Relaxed structures from a DFT study of these cases:
- N on O's site with added F near the interface of amorphous SiO2 on amorphous InGaZnO4
- N on O's site near the interface of amorphous SiO2 on amorphous InGaZnO4

They can include metastable forms and reference structures, such as a clean host or a free molecule. Learned potentials proposed many of the starting structures, and made any amorphous part.

A periodic cell (FGa20In20NO149Si35Zn20, charge +2, net moment 2 μB), relaxed in r2SCAN:
246
Lattice="11 0 0 0 11 0 0 0 26.3236" pbc="T T T"
Si 9.457 10.064 0.169
O 7.803 10.126 0.299
Zn 8.984 2.071 0.385
O 10.122 0.522 0.518
O 6.885 1.959 0.512
O 1.984 2.568 0.64
Zn 0.521 5.782 0.555
O 1.565 7.516 0.565
Ga 6.35 0.215 0.721
O 4.719 3.65 0.665
In 5.412 5.815 0.967
O 9.615 6.051 0.976
O 2.563 10.666 0.986
O 6.696 7.477 1.141
O 10.078 8.989 1.205
In 1.031 0.909 1.588
O 9.155 3.339 1.828
Zn 2.959 3.741 1.977
In 8.663 7.528 1.958
Ga 0.855 8.567 2.052
O 1.099 4.803 2.228
O 5.927 10.86 2.445
O 4.245 5.417 2.674
Zn 4.516 9.417 2.692
Ga 10.674 3.716 2.765
O 2.611 8.541 2.877
Zn 7.877 2.626 2.972
O 0.637 10.316 3.013
O 0.381 2.076 3.181
O 10.832 7.456 3.207
O 3.27 2.497 3.429
O 6.158 2.968 3.572
O 8.15 8.662 3.604
Zn 3.554 7.015 3.707
Zn 7.502 10.444 3.692
O 6.99 5.655 3.836
Ga 5.455 4.636 3.879
O 8.519 1.113 3.983
In 4.994 1.296 3.952
Zn 0.704 5.891 4.012
O 5.102 8.149 4.139
Ga 2.113 10.024 4.138
O 3.812 10.608 4.101
O 10.206 4.507 4.42
In 10.523 0.766 4.619
Zn 6.813 7.522 4.769
In 9.89 8.285 4.909
O 2.33 6.261 4.98
Ga 2.493 2.259 5.078
O 6.362 0.085 5.173
In 8.326 5.021 5.345
O 1.538 0.698 5.36
O 4.696 4.646 5.549
O 1.49 9.101 5.567
Zn 5.054 9.615 5.567
O 9.755 10.145 5.721
O 8.425 7.03 5.795
O 4.156 1.904 5.935
O 1.723 3.687 5.974
O 10.997 6.89 6.145
In 7.82 1.246 6.228
O 9.881 1.952 6.328
Zn 10.814 3.697 6.3
Ga 3.03 5.017 6.317
O 7.168 3.606 6.488
Ga 1.662 7.561 6.505
Ga 5.261 3.267 6.778
O 6.123 8.334 6.791
O 3.852 10.022 7.027
In 1.782 10.529 7.222
O 9.422 4.795 7.262
O 2.94 6.549 7.414
O 6.046 1.647 7.534
Ga 4.431 0.656 7.649
Ga 9.922 6.611 7.629
Zn 4.643 7.575 7.72
Zn 9.814 9.937 7.668
O 7.869 10.608 7.816
O 3.787 3.935 7.88
N 5.814 5.849 8.147
O 7.059 5.935 8.148
Ga 7.365 8.752 8.065
O 9.132 8.171 8.241
O 1.339 8.649 8.208
O 2.731 1.172 8.277
Ga 7.936 3.945 8.336
Zn 10.328 1.73 8.394
O 0.149 0.012 8.499
O 8.48 2.165 8.717
Ga 2.47 2.916 8.73
O 0.608 3.242 8.77
O 0.302 6.142 8.859
Ga 6.971 0.768 9.04
O 5.168 0.208 9.328
In 2.115 7.098 9.473
O 4.046 7.822 9.487
O 6.514 3.573 9.61
Ga 10.793 4.622 9.736
O 8.937 4.794 9.862
Zn 5.106 4.856 9.881
O 6.851 8.84 9.851
Zn 0.814 9.655 10.042
In 4.816 9.469 10.35
F 3.234 5.443 10.427
O 3.069 2.899 10.497
O 7.573 0.539 10.772
O 2.665 10.058 10.934
In 7.779 2.634 11.05
O 6.224 6.031 11.121
In 8.328 9.551 11.13
O 10.278 10.242 11.085
Ga 8.04 5.781 11.191
O 1.239 7.943 11.212
In 2.989 1.025 11.296
O 9.771 2.326 11.509
O 0.429 4.882 11.453
Zn 2.247 4.115 11.717
O 8.935 7.305 11.738
O 4.965 0.031 12.062
Ga 10.537 0.782 12.092
O 1.233 1.441 12.336
O 4.719 8.414 12.291
O 8.139 4.356 12.428
In 0.068 6.842 12.507
O 6.117 2.526 12.553
Ga 5.419 6.725 12.585
Zn 10.212 3.816 12.711
In 2.559 8.82 12.816
Si 5.207 1.3 13.092
O 7.4 9.563 13.143
O 4.321 5.466 13.213
O 3.706 1.819 13.312
Ga 5.548 9.724 13.475
O 2.074 6.874 13.581
Zn 8.405 7.891 13.633
O 2.138 4.227 13.65
O 9.838 10.998 13.683
O 10.175 5.503 13.828
O 10.261 8.338 13.878
O 1.298 10.015 13.936
In 6.947 3.732 14.024
O 6.617 7.085 14.023
Si 2.948 5.58 14.079
Zn 7.927 0.243 14.244
In 1.827 2.177 14.246
O 5.958 0.504 14.287
O 10.78 2.722 14.277
Si 10.774 9.799 14.363
O 8.21 2.162 14.57
O 4.085 9.374 14.589
Si 9.585 2.594 15.34
Si 9.799 5.53 15.388
O 6.404 4.902 15.521
Si 6.907 6.414 15.517
O 3.32 5.663 15.647
O 8.551 6.585 15.576
O 9.223 4.088 15.872
O 10.398 9.959 15.949
O 2.077 2.131 16.215
O 0.097 5.878 16.248
Si 4.018 9.702 16.197
O 9.944 1.532 16.49
O 7.964 10.867 16.52
O 5.442 10.359 16.586
O 2.774 10.631 16.581
O 6.322 7.306 16.701
Si 9.581 10.996 16.87
O 4.365 3.702 17.073
Si 3.537 5.081 17.139
O 3.961 8.36 17.082
Si 6.56 0.205 17.343
Si 2.454 1.05 17.322
O 6.233 1.793 17.332
O 2.059 4.912 17.791
Si 0.596 5.601 17.755
Si 5.128 7.495 17.795
Si 4.949 2.543 18.025
O 4.428 6.07 18.078
O 3.776 1.447 18.194
O 1.264 0.864 18.388
O 0.644 7.08 18.401
O 9.892 10.759 18.423
O 10.534 4.652 18.528
O 6.685 10.693 18.867
O 5.829 8.185 19.098
Si 10.91 0.749 19.236
O 10.1 2.142 19.375
O 5.422 3.15 19.45
O 2.716 8.206 19.65
Si 10.342 3.673 19.8
Si 1.277 7.48 19.814
Si 6.007 9.625 19.875
O 4.495 10.022 20.313
O 3.182 4.014 20.501
O 0.304 8.508 20.589
O 0.272 0.147 20.682
O 0.687 3.655 20.678
Si 4.767 3.879 20.729
O 9.094 4.206 20.708
O 1.507 6.136 20.666
O 5.317 5.394 20.919
Si 3.464 8.93 20.895
Si 1.848 4.642 21.137
O 6.846 9.652 21.251
Si 0.744 9.815 21.45
O 2.339 9.727 21.741
O 4.193 7.757 21.764
O 5.035 3.02 22.076
Si 5.102 6.465 22.111
Si 8.85 4.012 22.292
O 6.584 6.971 22.457
O 7.599 3.051 22.587
O 1.979 4.744 22.744
Si 6.91 10.336 22.738
O 6.199 0.795 22.794
O 10.241 3.483 22.917
O 9.031 8.038 22.898
O 0.023 9.786 22.876
Si 6.184 2.387 23.012
O 8.497 10.616 23.02
O 8.596 5.42 23.111
Si 7.944 6.917 23.28
O 4.429 5.658 23.376
Si 9.563 9.482 23.436
Si 2.972 5.166 23.93
O 6.315 9.355 23.853
Si 10.659 3.467 24.475
O 5.844 2.739 24.575
O 0.841 2.376 24.652
O 2.396 6.461 24.739
O 3.052 3.821 24.858
O 7.673 6.964 24.887
O 9.757 9.483 25.035
O 3.09 1.025 25.102
O 9.209 3.134 25.188
O 10.963 4.917 25.168
O 2.857 9.194 25.181
Si 2.304 2.455 25.366
In 8.756 5.238 25.645
In 6.262 8.468 25.657
Si 2.778 7.663 25.768
Si 3.338 10.601 25.898
Si 6.007 3.202 26.115
O 4.969 10.368 26.164
O 6.869 4.591 26.256
O 4.327 7.343 26.259

A periodic cell (FGa20In20NO149Si35Zn20, charge +6), relaxed in HSE06:
246
Lattice="11 0 0 0 11 0 0 0 26.3236" pbc="T T T"
Si 9.262 10.024 0.073
Zn 8.643 2.003 0.213
O 6.613 1.815 0.294
Zn 0.536 5.727 0.337
O 7.618 9.998 0.276
O 4.396 10.303 0.331
O 9.822 0.509 0.444
Ga 6.104 0.067 0.548
O 1.83 2.364 0.563
O 4.552 3.627 0.606
O 1.603 7.405 0.574
O 1.743 10.296 0.706
In 5.331 5.738 0.888
O 6.739 7.307 0.946
O 9.662 5.914 1.064
O 10.014 9.011 1.104
In 0.646 0.893 1.473
O 9.021 3.245 1.695
Zn 2.835 3.559 1.824
In 8.678 7.509 1.762
Ga 0.859 8.711 1.825
O 1.046 4.722 2.065
Zn 4.302 9.631 2.358
O 5.896 10.973 2.368
Ga 10.518 3.764 2.603
O 4.255 5.488 2.633
O 2.545 8.654 2.817
Zn 7.872 2.604 3.001
O 0.285 2.151 3.091
O 0.51 10.405 3.092
O 10.867 7.633 3.176
O 8.075 8.642 3.38
Zn 7.444 10.449 3.436
O 3.357 2.646 3.459
Zn 3.513 7.079 3.518
Zn 0.659 5.935 3.597
O 6.226 2.992 3.782
Ga 5.377 4.628 3.822
O 6.949 5.61 3.797
O 8.503 1.036 3.925
In 5.022 1.341 3.898
O 3.71 10.745 3.909
O 5.003 8.211 4.098
Ga 2.035 10.084 4.088
O 10.071 4.635 4.264
Zn 6.729 7.493 4.355
In 10.534 0.81 4.53
O 2.237 6.224 4.801
In 9.665 8.346 4.773
Ga 2.522 2.328 5.056
O 6.349 10.962 5.059
Zn 4.871 9.728 5.248
O 1.556 0.765 5.367
In 8.196 5.163 5.409
O 4.629 4.708 5.49
O 1.866 9.183 5.69
O 9.634 10.21 5.683
O 8.153 7.215 5.759
O 1.678 3.727 5.941
O 4.16 1.916 5.973
Zn 10.728 3.776 5.985
Ga 1.612 7.449 6.036
In 7.927 0.857 6.116
O 9.866 2.001 6.169
O 10.843 7.261 6.182
Ga 2.993 5.055 6.283
Ga 5.277 3.365 6.713
O 6.97 4.154 6.855
O 4.099 10.141 6.98
O 9.447 4.88 7.171
In 1.939 10.687 7.209
O 6.23 1.689 7.339
O 2.738 6.711 7.342
Ga 9.884 6.649 7.625
Zn 9.866 9.938 7.604
Ga 4.62 0.782 7.674
O 3.726 3.981 7.746
Zn 3.836 8.402 7.782
O 5.837 7.998 7.914
O 7.837 10.55 7.931
Zn 10.491 1.76 8.142
N 6.081 6.718 8.235
O 0.255 -0.001 8.319
O 5.173 5.965 8.26
Ga 7.966 3.837 8.423
O 9.273 8.235 8.358
O 2.906 1.219 8.489
O 8.666 2.109 8.53
O 7.241 6.483 8.498
Ga 7.549 8.833 8.558
Ga 2.517 3.027 8.692
O 2.171 8.98 8.667
O 0.225 6.102 8.829
O 0.681 3.22 8.87
Ga 7.141 1.067 9.052
O 5.342 0.395 9.391
In 1.875 7.07 9.459
O 6.689 3.072 9.688
Ga 10.716 4.561 9.735
O 8.878 4.779 9.866
Zn 1.152 9.775 10.203
O 7.046 8.832 10.304
O 3.288 3.221 10.463
F 3.617 6.433 10.467
Zn 5.207 3.83 10.684
O 7.604 0.407 10.843
O 6.185 5.63 10.943
O 10.501 10.416 10.949
In 5.532 10.141 10.999
In 3.069 1.181 11.057
O 1.355 8.044 11.226
O 3.212 10.177 11.167
Ga 7.994 5.657 11.333
O 0.439 4.957 11.392
In 8.696 9.52 11.443
In 7.735 2.434 11.456
O 9.762 2.45 11.461
Zn 1.935 3.803 11.797
Ga 4.98 6.59 11.865
O 8.922 7.175 11.851
Ga 10.673 0.964 11.973
O 1.308 1.813 11.952
O 5.718 2.421 12.122
O 4.943 8.372 12.239
In 0.276 6.843 12.545
O 7.983 4.256 12.633
Zn 10.118 3.888 12.74
In 2.806 8.927 12.954
O 5.579 10.911 12.989
O 3.532 1.491 13.141
O 4.448 5.46 13.133
Si 5.134 1.462 13.327
O 7.683 9.532 13.37
O 9.992 0.058 13.482
O 2.254 6.887 13.503
O 2.264 4.208 13.658
O 10.438 8.435 13.652
O 10.247 5.533 13.793
Zn 8.602 7.722 13.795
Ga 5.867 9.041 13.818
O 1.433 10.183 13.836
Si 3.099 5.569 14.037
O 10.907 2.672 14.156
Si 10.907 9.884 14.213
Zn 8.079 0.139 14.35
In 1.953 2.185 14.304
O 8.344 2.036 14.393
O 6.661 7.43 14.396
In 6.89 3.619 14.452
O 5.641 2.044 14.704
O 4.203 9.132 14.675
Si 9.7 2.495 15.21
Si 9.891 5.458 15.367
O 3.472 5.668 15.591
O 8.714 6.583 15.582
O 9.241 3.994 15.687
O 6.497 5.094 15.673
Si 7.046 6.567 15.741
O 10.394 9.945 15.757
O 2.093 2.05 16.25
O 0.222 5.729 16.172
Si 4.201 9.682 16.235
O 5.614 10.508 16.264
O 10.058 1.463 16.368
O 2.93 10.592 16.52
O 8.047 10.876 16.531
Si 9.681 10.943 16.809
O 4.458 3.676 17.014
Si 3.67 5.081 17.096
O 6.655 7.354 17.064
Si 2.574 0.973 17.326
O 4.308 8.497 17.293
Si 6.614 0.188 17.353
O 6.376 1.78 17.492
O 2.188 4.934 17.729
Si 0.693 5.532 17.711
Si 5.029 2.558 18.03
O 4.555 6.057 18.038
Si 5.329 7.46 18.002
O 3.9 1.412 18.149
O 0.619 7.011 18.342
O 10.058 10.623 18.312
O 1.431 0.683 18.404
O 10.641 4.528 18.405
O 6.553 10.484 18.795
O 10.213 2.017 19.139
Si 0.027 0.635 19.167
O 5.378 3.268 19.432
O 5.87 8.024 19.417
Si 10.392 3.524 19.648
O 2.625 8.039 19.715
Si 1.135 7.414 19.809
Si 5.914 9.56 19.977
O 4.371 9.913 20.308
O 9.055 3.952 20.454
O 3.151 4.277 20.457
O 0.184 8.505 20.514
O 0.695 3.514 20.593
O 0.259 0.123 20.659
Si 4.708 3.986 20.704
O 1.18 6.073 20.695
Si 3.35 8.828 20.928
O 5.395 5.428 21.036
Si 1.724 4.622 21.103
O 6.685 9.71 21.38
Si 0.649 9.766 21.424
O 2.224 9.626 21.763
O 4.07 7.701 21.863
O 4.848 3.021 21.99
Si 8.729 3.967 22.025
Si 4.988 6.434 22.23
O 7.435 3.103 22.431
O 8.492 5.491 22.519
O 1.816 4.637 22.716
O 6.047 0.871 22.82
O 10.064 3.466 22.792
O 8.81 8.114 22.775
O 10.872 9.777 22.823
Si 6.761 10.433 22.838
Si 6.034 2.466 22.916
O 6.345 7.035 22.882
Si 7.933 6.829 23.149
O 8.354 10.683 23.077
O 4.255 5.53 23.388
Si 9.408 9.502 23.362
Si 2.829 4.956 23.901
O 6.131 9.631 24.109
Si 10.452 3.385 24.341
O 5.678 2.895 24.453
O 0.589 2.256 24.591
O 2.883 3.566 24.764
O 2.266 6.176 24.848
O 7.915 6.745 24.794
O 9.58 9.411 24.968
O 2.782 0.783 25.061
O 8.997 3.08 25.056
O 10.783 4.801 25.096
O 2.758 8.973 25.057
Si 2.066 2.256 25.264
In 6.351 8.134 25.396
Si 2.749 7.474 25.7
In 8.695 5.069 25.796
Si 2.912 10.377 25.872
Si 5.817 3.157 26.02
O 4.332 7.213 26.098
O 6.768 4.469 26.311

A periodic cell (FGa20In20NO149Si35Zn20, charge +5, net moment 1 μB), relaxed in HSE06:
246
Lattice="11 0 0 0 11 0 0 0 26.3236" pbc="T T T"
Si 9.335 10.093 0.07
Zn 8.735 2.079 0.311
Zn 0.58 5.755 0.35
O 7.678 10.071 0.258
O 4.543 10.306 0.324
O 6.707 1.888 0.366
O 9.908 0.564 0.476
Ga 6.182 0.153 0.644
O 1.953 2.404 0.63
O 1.673 7.424 0.569
O 4.658 3.679 0.653
O 1.841 10.324 0.721
In 5.46 5.778 0.969
O 9.696 5.947 0.964
O 6.827 7.369 1.049
O 10.096 9.057 1.068
In 0.76 0.916 1.528
O 9.047 3.273 1.81
In 8.819 7.543 1.781
Ga 0.931 8.746 1.827
Zn 2.899 3.676 1.856
O 1.063 4.766 2.086
O 5.991 0.023 2.445
Zn 4.422 9.667 2.517
O 4.253 5.543 2.628
Ga 10.566 3.785 2.668
O 2.571 8.677 2.858
O 0.387 2.195 3.145
Zn 7.848 2.671 3.076
O 10.845 7.633 3.118
O 0.516 10.433 3.098
O 8.126 8.67 3.373
O 3.51 0.086 3.525
Zn 7.509 10.464 3.5
O 3.535 2.995 3.573
Zn 0.704 5.982 3.63
Zn 3.568 7.13 3.557
O 6.837 5.528 3.815
Ga 5.204 4.504 3.86
O 8.539 1.083 3.973
In 5.042 1.291 4.048
O 6.245 2.95 3.962
O 5.052 8.362 4.051
Ga 2.091 10.139 4.069
Zn 6.741 7.444 4.229
O 10.094 4.663 4.298
In 10.57 0.847 4.566
O 2.249 6.325 4.807
In 9.712 8.373 4.773
Ga 2.526 2.455 5.024
O 6.364 10.948 5.13
O 1.563 0.91 5.381
In 8.161 5.174 5.409
O 4.628 4.861 5.572
O 1.721 9.284 5.642
O 8.177 7.214 5.669
Zn 5.266 9.426 5.678
O 9.661 10.239 5.686
O 4.168 2.098 5.998
O 1.678 3.803 5.971
Zn 10.731 3.822 6.046
In 7.953 0.904 6.108
Ga 1.668 7.551 6.082
O 10.872 7.386 6.243
O 9.853 2.024 6.273
Ga 2.962 5.13 6.333
O 3.899 10.436 6.745
Ga 5.267 3.524 6.775
O 6.979 4.214 6.928
O 9.473 4.929 7.155
In 1.853 10.76 7.174
O 6.215 1.759 7.421
O 2.61 6.646 7.371
O 5.756 8.541 7.355
Ga 4.525 0.95 7.566
Ga 9.858 6.695 7.606
Zn 9.787 9.883 7.612
O 3.776 4.112 7.858
O 7.897 10.592 7.865
Zn 10.421 1.794 8.248
O 9.018 8.185 8.306
Ga 7.271 8.817 8.267
Zn 4.227 9.263 8.33
O 0.18 10.974 8.367
O 2.869 1.314 8.534
Ga 7.836 3.82 8.522
O 6.183 6.311 8.578
O 8.585 2.13 8.746
O 2.259 9.122 8.688
Ga 2.55 3.135 8.781
O 0.677 3.307 8.88
O 0.125 6.325 8.944
Ga 7.079 0.9 8.963
O 5.262 0.018 9.127
N 5.189 6.389 9.178
In 2.002 7.117 9.345
O 4.519 7.329 9.518
Ga 10.706 4.693 9.67
O 6.523 3.255 9.798
O 8.832 4.849 9.812
Zn 0.897 9.687 10.019
O 6.936 8.772 10.122
F 2.781 5.566 10.436
O 3.316 3.102 10.557
O 7.387 0.362 10.778
O 10.319 10.265 10.934
In 2.95 1.095 11.018
Zn 5.139 3.954 10.997
In 5.55 10.115 11.016
O 1.4 8.078 11.184
In 8.582 9.253 11.249
O 3.423 10.15 11.206
In 7.705 2.407 11.325
O 6.234 5.73 11.275
O 0.279 4.886 11.42
Ga 8.065 5.603 11.362
O 9.694 2.279 11.493
Zn 2.047 4.085 11.676
O 8.947 7.173 11.855
Ga 10.577 0.793 11.981
O 1.225 1.567 12.007
O 4.988 8.349 12.344
O 5.844 2.532 12.367
In 0.315 6.802 12.488
O 8.079 4.199 12.619
Zn 10.135 3.796 12.709
Ga 5.491 6.609 12.67
In 2.825 8.851 12.854
O 3.557 1.466 13.055
O 4.389 5.284 13.141
O 5.683 10.951 13.054
Si 5.118 1.455 13.411
O 7.685 9.403 13.404
O 2.264 6.82 13.472
O 2.168 4.156 13.603
O 10.035 10.951 13.556
O 10.547 8.336 13.743
O 10.261 5.517 13.784
Zn 8.707 7.725 13.818
O 1.501 10.104 13.848
Ga 5.839 9.183 13.86
Si 3.03 5.472 14.034
In 1.873 2.07 14.135
O 10.849 2.638 14.165
O 6.495 7.229 14.205
Zn 8.148 0.053 14.296
In 6.846 3.471 14.347
Si 10.99 9.802 14.271
O 8.31 1.947 14.443
O 4.191 9.094 14.702
O 5.51 1.994 14.838
Si 9.661 2.463 15.228
Si 9.848 5.421 15.328
O 8.613 6.539 15.469
O 6.441 4.965 15.566
O 3.408 5.6 15.584
Si 6.953 6.439 15.616
O 9.198 3.968 15.682
O 10.483 9.91 15.821
O 2.153 2.026 16.087
O 0.11 5.74 16.224
Si 4.169 9.664 16.246
O 5.62 10.441 16.246
O 10.045 1.448 16.398
O 2.893 10.564 16.519
O 8.074 10.804 16.508
Si 9.704 10.915 16.822
O 6.53 7.314 16.869
O 4.442 3.657 17.053
Si 3.617 5.033 17.098
Si 2.55 0.995 17.235
Si 6.639 0.14 17.314
O 4.254 8.497 17.326
O 6.378 1.725 17.47
O 2.13 4.897 17.721
Si 0.634 5.504 17.736
Si 5.295 7.429 17.941
Si 5.028 2.498 18.009
O 4.508 6.037 18.008
O 3.873 1.377 18.094
O 1.357 0.816 18.288
O 10.046 10.632 18.343
O 0.593 6.977 18.383
O 10.609 4.495 18.459
O 6.596 10.439 18.753
Si 0.029 0.661 19.164
O 10.157 2.009 19.263
O 5.942 7.971 19.321
O 5.398 3.143 19.438
Si 10.382 3.525 19.733
O 2.644 8.012 19.689
Si 1.163 7.378 19.829
Si 5.968 9.5 19.923
O 4.424 9.844 20.254
O 3.171 4.155 20.439
O 0.398 0.096 20.607
O 0.709 3.502 20.643
O 9.089 4.027 20.575
O 0.228 8.47 20.554
Si 4.733 3.89 20.696
O 1.259 6.037 20.708
Si 3.403 8.775 20.899
O 5.398 5.348 20.957
Si 1.782 4.579 21.123
O 6.739 9.679 21.318
Si 0.728 9.751 21.418
O 4.129 7.636 21.802
O 2.3 9.581 21.758
O 4.903 2.978 22.017
Si 8.798 3.945 22.155
Si 5.077 6.382 22.153
O 7.485 3.086 22.501
O 6.487 6.989 22.622
O 1.936 4.627 22.729
O 6.104 0.829 22.817
O 10.143 3.368 22.846
O 8.619 5.423 22.822
O 8.945 8.079 22.792
O 10.942 9.817 22.809
Si 6.814 10.383 22.79
Si 6.083 2.422 22.954
O 8.406 10.652 23
Si 7.982 6.856 23.171
Si 9.48 9.51 23.348
O 4.386 5.517 23.371
Si 2.95 4.98 23.911
O 6.202 9.515 24.008
Si 10.559 3.389 24.396
O 5.726 2.834 24.495
O 0.705 2.277 24.671
O 2.986 3.609 24.808
O 2.401 6.226 24.823
O 7.831 6.861 24.807
O 9.638 9.497 24.954
O 2.911 0.826 25.12
O 9.109 3.118 25.13
O 10.888 4.846 25.059
O 2.871 9.007 25.089
Si 2.188 2.292 25.331
In 6.375 8.274 25.55
In 8.746 5.162 25.664
Si 2.85 7.502 25.725
Si 3.036 10.405 25.916
Si 5.9 3.201 26.044
O 4.423 7.243 26.159
O 6.842 4.53 26.253

A periodic cell (FGa20In20NO149Si35Zn20, charge +4), relaxed in HSE06:
246
Lattice="11 0 0 0 11 0 0 0 26.3236" pbc="T T T"
Si 9.473 10.099 0.136
Zn 8.982 2.065 0.341
O 7.832 10.175 0.329
O 10.17 0.536 0.492
O 6.876 1.968 0.503
Zn 0.484 5.791 0.468
Ga 6.326 0.224 0.633
O 1.974 2.556 0.63
O 1.542 7.516 0.594
O 4.733 3.651 0.673
In 5.384 5.809 0.893
O 9.581 6.049 0.922
O 6.669 7.466 1.041
O 2.68 10.7 1.05
O 10.079 9.014 1.18
In 1.046 0.905 1.569
O 9.106 3.292 1.822
In 8.623 7.554 1.814
Zn 2.943 3.723 1.94
Ga 0.779 8.576 2.062
O 1.022 4.793 2.174
O 5.802 10.918 2.351
O 4.218 5.42 2.613
Zn 4.304 9.55 2.567
Ga 10.611 3.696 2.729
O 2.489 8.565 2.929
Zn 7.835 2.572 2.963
O 0.602 10.364 3.041
O 0.394 2.095 3.165
O 10.749 7.522 3.246
O 3.288 2.571 3.482
O 8.055 8.638 3.47
Zn 7.403 10.425 3.452
Zn 3.513 7.013 3.587
O 6.184 2.946 3.737
Ga 5.384 4.601 3.829
O 6.92 5.609 3.803
Zn 0.601 5.886 3.826
O 8.515 0.998 3.864
In 4.953 1.311 3.949
O 5.001 8.204 4.027
O 3.737 10.659 4.106
Ga 2.048 10.053 4.186
O 10.093 4.546 4.371
In 10.508 0.767 4.551
Zn 6.687 7.483 4.553
O 2.225 6.239 4.874
In 9.655 8.309 4.875
O 6.333 0.033 5.039
Ga 2.459 2.297 5.098
O 1.491 0.744 5.411
In 8.204 5.086 5.382
Zn 5.053 9.633 5.449
O 4.591 4.651 5.473
O 1.565 9.172 5.702
O 9.626 10.185 5.713
O 8.205 7.098 5.761
O 4.1 1.922 6.021
O 1.652 3.724 5.968
In 7.899 0.866 6.11
Zn 10.712 3.723 6.145
O 9.769 1.971 6.224
O 10.84 7.072 6.177
Ga 1.593 7.458 6.182
Ga 2.984 5.047 6.292
Ga 5.234 3.347 6.766
O 6.931 4.124 6.793
O 5.931 8.42 6.859
O 3.851 10.157 7.011
O 9.387 4.827 7.234
O 2.839 6.699 7.326
In 1.782 10.62 7.293
O 6.154 1.662 7.402
Zn 4.135 8.278 7.551
Ga 4.484 0.764 7.678
Ga 9.86 6.608 7.667
Zn 9.74 9.885 7.702
O 3.731 4.032 7.8
O 7.814 10.545 7.838
Ga 7.22 8.698 8.111
O 9.003 8.129 8.247
Zn 10.361 1.787 8.291
O 0.083 0.032 8.378
Ga 7.877 3.907 8.396
O 2.794 1.233 8.527
O 1.748 8.881 8.556
O 8.537 2.177 8.713
O 6.154 6.514 8.726
Ga 2.51 3.057 8.752
O 0.649 3.271 8.846
O 0.24 6.178 8.865
Ga 7.052 0.85 9.003
N 5.115 6.38 9.253
O 5.231 0.281 9.356
O 4.391 7.55 9.417
In 2.045 7.059 9.456
O 6.545 3.401 9.664
Ga 10.729 4.635 9.734
O 8.862 4.879 9.825
O 6.878 8.845 9.967
Zn 0.902 9.61 10.156
O 3.284 3.084 10.514
In 5.009 9.583 10.542
F 2.91 5.574 10.557
O 7.67 0.482 10.731
Zn 5.133 4.033 10.792
In 2.971 1.072 11.019
O 2.971 10.038 11.037
O 10.327 10.224 11.03
In 7.876 2.546 11.082
In 8.393 9.53 11.228
O 1.34 7.954 11.279
O 9.858 2.323 11.442
O 0.334 4.894 11.447
O 6.236 5.712 11.358
Ga 8.069 5.668 11.361
Zn 2.126 4.123 11.733
O 8.877 7.261 11.864
Ga 10.582 0.773 12.034
O 1.28 1.465 12.124
O 5.934 2.573 12.214
O 4.774 8.239 12.28
O 5.424 10.789 12.342
O 8.179 4.19 12.522
In 0.162 6.821 12.549
Ga 5.418 6.553 12.713
Zn 10.221 3.762 12.756
In 2.651 8.793 12.9
Si 5.271 1.273 13.005
O 3.693 1.55 13.018
O 4.284 5.281 13.188
O 7.535 9.549 13.382
O 2.144 6.811 13.602
Ga 5.704 9.318 13.561
O 9.92 10.977 13.606
O 2.139 4.128 13.662
O 10.272 5.475 13.831
Zn 8.535 7.846 13.787
O 10.41 8.347 13.851
O 1.395 10.087 13.908
In 1.938 2.013 14.129
In 6.89 3.352 14.091
Si 2.95 5.471 14.102
O 6.439 7.229 14.168
O 10.953 2.674 14.253
Si 10.866 9.827 14.325
Zn 7.932 0.254 14.365
O 6.084 1.302 14.382
O 8.471 2.109 14.482
O 4.177 9.348 14.584
Si 9.773 2.568 15.326
O 6.426 4.832 15.309
Si 9.844 5.496 15.37
O 8.54 6.526 15.411
Si 6.893 6.323 15.508
O 3.369 5.599 15.648
O 9.344 4.041 15.861
O 10.453 9.963 15.9
O 2.279 1.985 16.075
Si 4.166 9.689 16.2
O 0.063 5.956 16.276
O 5.586 10.452 16.375
O 10.097 1.52 16.488
O 8.061 10.925 16.511
O 2.884 10.52 16.638
Si 9.688 0 16.863
O 6.464 7.035 16.86
O 4.405 3.694 17.122
O 4.235 8.359 17.072
Si 3.534 5.046 17.163
Si 6.633 0.223 17.322
Si 2.558 0.987 17.281
O 6.319 1.806 17.404
O 2.03 4.879 17.743
Si 0.589 5.618 17.765
Si 5.239 7.389 17.873
Si 4.999 2.528 18.061
O 4.37 6.058 18.12
O 3.86 1.395 18.169
O 1.329 0.891 18.309
O 0.682 7.083 18.418
O 9.991 10.746 18.406
O 10.523 4.671 18.523
O 6.694 10.577 18.783
Si 0.006 0.761 19.204
O 5.912 8.086 19.176
O 10.177 2.139 19.336
O 5.427 3.126 19.496
O 2.742 8.23 19.641
Si 10.342 3.673 19.781
Si 1.313 7.495 19.826
Si 6.058 9.568 19.872
O 4.554 9.983 20.301
O 3.161 3.988 20.496
O 0.387 0.166 20.641
O 0.344 8.522 20.6
O 0.66 3.708 20.689
O 9.057 4.153 20.663
O 1.563 6.159 20.677
Si 4.739 3.857 20.753
O 5.286 5.369 20.949
Si 3.494 8.929 20.895
Si 1.85 4.655 21.139
O 6.915 9.677 21.225
Si 0.796 9.834 21.443
O 4.194 7.75 21.771
O 2.386 9.733 21.751
O 4.985 3.005 22.103
Si 5.097 6.46 22.119
Si 8.825 4.009 22.249
O 6.584 6.972 22.433
O 7.552 3.094 22.588
O 1.989 4.748 22.745
Si 6.943 10.357 22.71
O 6.213 0.801 22.771
O 10.201 3.455 22.882
O 9.043 8.066 22.869
O 0.04 9.828 22.852
Si 6.163 2.386 23.005
O 8.618 5.439 23.043
O 8.519 10.646 23.016
Si 7.964 6.931 23.221
O 4.422 5.689 23.411
Si 9.583 9.506 23.406
O 6.341 9.37 23.816
Si 2.963 5.178 23.934
Si 10.633 3.474 24.429
O 0.82 2.399 24.642
O 5.82 2.705 24.576
O 2.361 6.457 24.759
O 7.683 6.965 24.83
O 3.034 3.834 24.874
O 9.761 9.502 25.013
O 3.039 1.018 25.104
O 10.923 4.934 25.102
O 9.197 3.151 25.168
O 2.787 9.21 25.22
Si 2.28 2.463 25.346
In 8.731 5.243 25.573
In 6.219 8.432 25.563
Si 2.734 7.669 25.775
Si 3.336 10.608 25.889
Si 6.003 3.202 26.093
O 4.97 10.358 26.072
O 6.847 4.601 26.205
O 4.287 7.36 26.252
